DFT results

According to B3LYP-D4/C-PCM with 12 explicit outer waters, [Sr(NO3)(H2O)8]⁺ dissolved in water (capped square antiprismatic, singlet, ligand bound by 1 O; ligand, in any protonation state: nitrate) has an average Sr–O(ligand) bond length of 2.711 angstrom, a mean Sr–O(aqua) distance of 2.716 angstrom, a number of hydrogen bonds donated to outer-sphere water molecules of 13 and a number of hydrogen bonds donated to the solute by outer-shell water molecules of 7. At the r2SCAN level, antipolar orthorhombic (Pbca) Hf0.5Zr0.5O2 with La on 6.25% of the cation sites and compensating vacancies on 1.56% of the O sites (clamped to the polar phase's (001) plane at +3% biaxial strain, in its own lowest orientation, one quasi-random Hf15Zr15La2O63 cell) (remark: not checked against measurements) shows a shortest pseudocubic lattice parameter of 4.943 angstrom, an intermediate pseudocubic lattice parameter of 5.230 angstrom and a pseudocubic long-axis length of 5.457 angstrom. At the r2SCAN+rVV10 level, wz-GaN:Ca,Ge with 25% Ca and 25% Ge as percentages of all cation sites (fully relaxed, single Ga24Ca12Ge12N48 SQS) shows an effective coordination number of Ga of 3.8, a d_mean(Ga), bond length of 1.956 angstrom, an effective coordination number of Ca of 4.0, a d_mean(Ca), bond length of 2.283 angstrom, an effective coordination number of Ge of 3.7 and a d_mean(Ge), bond length of 1.871 angstrom. At the LDA level, tetragonal (P42/nmc) Hf0.5Zr0.5O2 with Zn on 3.12% of the cation sites and compensating vacancies on 1.56% of the O sites (clamped to the polar phase's (001) plane at -2% biaxial strain, in its own lowest orientation, one quasi-random Zr16Hf15ZnO63 cell) (remark: not checked against measurements) shows a shortest pseudocubic lattice parameter of 4.895 angstrom, an intermediate pseudocubic lattice parameter of 5.086 angstrom and a pseudocubic long-axis length of 5.119 angstrom. According to LDA, wz-Al0.67Sc0.33N:Zn,Hf with 8.33% Zn and 8.33% Hf as percentages of all cation sites (cell and ions relaxed to zero stress, one Al24Sc16Hf4Zn4N48 SQS cell, single ferroelectric domain) (remark: the same calculation in r2SCAN+rVV10 missed its lab check; uncertain, as one strain is very soft) has a d31 piezoelectric coefficient of -70.6 pm/V and a d15 piezoelectric coefficient of -1.8 pm/V. According to r2SCAN, nitrogen incorporated in place of oxygen in an amorphous oxide of In, Ga and Zn in the atomic ratio 2:1:2 (O site originally coordinated by Ga (1.80 Å), Zn (1.96 Å) and In (2.10 Å), EF at the CBM, referenced to ½N2 and ½O2) (remark: a learned potential made the glass; not checked against measurements, and a related check on crystals missed; one site in one model) has a defect formation energy, q = +1 of 5.76 eV and a defect formation energy, q = -1 of 4.36 eV. At the transition-state theory on PBE0-D3(BJ) level, the gas-phase reaction Ti(NHtBu)4 → Ti(NH2)(NHtBu)3 + Me2C=CH2 (remark: not checked against measurements) shows a log10(k∞/s⁻¹) at 200 °C of -15.5, a log10(k∞/s⁻¹) at 300 °C of -10.5 and a log10(k∞/s⁻¹) at 400 °C of -7.0. According to PBEsol, carbon atoms randomly occupying nitrogen lattice sites in Hf1 N1 [No. 225] (c = 5.8/100 per lattice site, or 12% relative to N sites only) has a mass density of 14.0 g/cm^3 and a relative volume difference from the pristine crystal with the same number of sites (uncertain by 0.5 percentage points or more) of 1.0 %.